Calculated properties

Task: estimate the DFT (r2SCAN) result for Bi substituting for Ti (site 2 of 2) in HfZrTi₂N₄ (space group No. 119) (1 in 8) (remark: doubtful: it includes the strain energy of another functional's geometry).
Answer: ΔE_sub 8.04 eV

Task: estimate the DFT-LDA result for Ga substituting for Sn (site 1 of 2) in Sn3GeO8 (space group Immm) (1 in 6) (remark: doubtful: it includes the strain energy of another functional's geometry).
Answer: ΔE_sub 1.65 eV

Q: What does DFT (PBE) give for Pb substituting for Al (site 2 of 4) in YGaAl₄N₆ (space group No. 8) (1 in 8)?
A: The ΔE_sub is 5.05 eV.

Q: What does vdW-DF-C09 give for Ge substituting for Si in beta-Si₃N₄ (space group No. 176) (1 in 12) (remark: doubtful: it includes the strain energy of another functional's geometry)?
A: The ΔE_sub is 2.78 eV.

Q: What does MACE-MPA-0 (machine-learned potential) give for Ga substituting for Al in Sc₂Al (space group No. 194) (1 in 12)?
A: The ΔE_sub is -0.43 eV.

Q: What does DFT (r2SCAN) give for Bi substituting for Sn in SnGe2Te3 (space group Cm) (1 in 4)?
A: The ΔE_sub is 0.82 eV.

Q: What does PBE+D3 give for As substituting for Si in SrSi₂ (space group No. 213) (1 in 16) (remark: doubtful: it includes the strain energy of another functional's geometry)?
A: The ΔE_sub is -0.27 eV.

Q: What does r2SCAN+rVV10 give for Sn substituting for Al (next to 4 N) in Ga4Al2N5P (space group P3m1) (1 in 8)?
A: The ΔE_sub is 4.71 eV.

Task: estimate the MS2 result for S substituting for As (next to 4 Al) in GaAl2PAs2 (space group P3m1) (1 in 8) (remark: doubtful: it includes the strain energy of another functional's geometry).
Answer: ΔE_sub 0.27 eV

Task: estimate the rev-vdW-DF2 result for As substituting for Te (next to 3 Mo) in ordered W₀.₅Mo₀.₅Te₂ (space group No. 187) (1 in 16).
Answer: ΔE_sub 0.72 eV

Task: estimate the DFT (PBEsol) result for Ag substituting for Zn (site 4 of 4) in MgZn₂O₃ (space group No. 156) (1 in 12) (remark: doubtful).
Answer: ΔE_sub 3.90 eV

Q: What does DFT (r2SCAN) give for Pb substituting for Ti (site 2 of 2) in Ti₂NbVO₈ (space group No. 1) (1 in 6) (remark: doubtful: it includes the strain energy of another functional's geometry)?
A: The ΔE_sub is 6.31 eV.